β-Si₃N₄(0001) (6.0 OH/nm², 6.0 NH/nm²), Hf atom (in C11H24HfN3; bonded to 3 N and 5 C, and to O of the surface) of reacted HfCp(NMe2)3 (turned into C11H24HfN3 (with H from the slab, on O)), adsorbed at a surface density of 0.67 × 10¹⁴ per cm²; r2SCAN on r2SCAN+rVV10 geometries (remark: the surface is metastable, as it has a lower form; other products may be lower); Hf Bader charge (ground state) 2.37 e; Bader atomic charge q(Hf) in the core-hole final state, hole charge counted 2.34 e; Bader electron gain ΔN of the adsorbate in response to core ionization (overestimates the transferred charge) 0.14
clean m-HfO₂(001), surface Hf atom (bonded to 5 O, and to O of the adsorbate; 0.8 Å below the adsorbate-free surface's top heavy atom; one of 2 alike) beside intact adsorbed Si(OEt)4, adsorbed at a surface density of 0.95 × 10¹⁴ per cm²; r2SCAN on r2SCAN+rVV10 geometries (remark: the surface is metastable, as it has a lower form; partly dissociated, with a bond stretched by over 18%; at best metastable, as a reacted form is lower); Hf Bader charge (ground state) 2.60 e; Bader atomic charge q(Hf) in the core-hole final state, hole charge counted 2.74 e; initial-state ΔBE(Hf 4f7/2) range across like atoms (max − min) 0.18 eV
sapphire (aluminum(III) oxide), C_Al-Hf_Al associate, charge +2, atom: Hf with 6 O at 2.02 to 2.06 Å, part of the defect; r²SCAN; net Bader charge on Hf in the ground state 2.62 e
hexagonal lanthanum sesquioxide, Hf_La-Oᵢ associate, charge -1, atom: Hf with 5 O at 1.95 to 2.20 Å, part of the defect; r²SCAN; net Bader charge on Hf in the ground state 2.51 e
monoclinic HfO2(001) between TiN(111) electrodes, Hf atom (bonded to 5 O at 2.05 to 2.22 Å; 2.1 Å from the defect's centre; 2.8 Å into the monoclinic HfO2(001) from the electrode's outer plane) at an O vacancy (4.5 Å into the monoclinic HfO2(001) from the electrode's outer plane) in a stack; r²SCAN (remark: one small model of the interface); Hf Bader charge (ground state) 2.03 e; change in the atom's electron count on creating its core hole, for bands within about 1 eV of the Fermi level 0.56